DFT results

[harmonic transition-state theory on optB88-vdW//rev-vdW-DF2] CH3C(CH)CC(CH)CH3* + O* → CH3C(C)CC(CH)CH3* + OH* step on the (10-11) surface of Ru (remark: the same calculation in rev-vdW-DF2 missed its lab check on barriers; close to its periodic image, so may depend on the cell's size): log10 of the forward rate constant in s⁻¹ at 200 °C, per site at unit coverages = 0.7, log10 of the forward rate constant in s⁻¹ at 300 °C, per site at unit coverages = 3.0, log10 of the forward rate constant in s⁻¹ at 400 °C, per site at unit coverages = 4.6, log10 of the reverse rate coefficient in s⁻¹ per surface site at 300 °C, for unit coverages of the reacting species = 5.1
[harmonic transition-state theory on RPBE//rev-vdW-DF2] elementary step NH3* → NH2* + H* on O-covered Mo(110) with 8.0 preadsorbed O atoms per nm², lateral cell area: 1.12 nm²: log10 of the forward rate constant in s⁻¹ at 200 °C = 2.1, log10 of the forward rate constant in s⁻¹ at 300 °C = 3.9, log10 of the forward rate constant in s⁻¹ at 400 °C = 5.1, log10 of the reverse rate coefficient in s⁻¹ per surface site at 300 °C, for unit coverages of the reacting species = 2.7
[harmonic transition-state theory on RPBE//rev-vdW-DF2] the reaction Rh(CH3C(O)CHC(CH2)O)(acac)2* → Rh(acac)2* + CH3C(O)CHC(CH2)O* on Rh(211), acac: acetylacetonate: log10 of the forward rate constant in s⁻¹ at 200 °C = 11.6, log10 of the forward rate constant in s⁻¹ at 300 °C = 12.2, log10 of the forward rate constant in s⁻¹ at 400 °C = 12.6, log10 of the reverse rate coefficient in s⁻¹ per surface site at 300 °C, for unit coverages of the reacting species = 1.1
[harmonic transition-state theory on rev-vdW-DF2] NHNH(ads) → 2 NH(ads) on Ir(211) (remark: this method missed its lab check on barriers): log10 of the forward rate constant in s⁻¹ at 200 °C = 2.4, log10 of the forward rate constant in s⁻¹ at 300 °C = 4.2, log10 of the forward rate constant in s⁻¹ at 400 °C = 5.4, log10 of the reverse rate coefficient in s⁻¹ per surface site at 300 °C, for unit coverages of the reacting species = -6.5, log10 of the reactive sticking coefficient at 300 °C = 0.0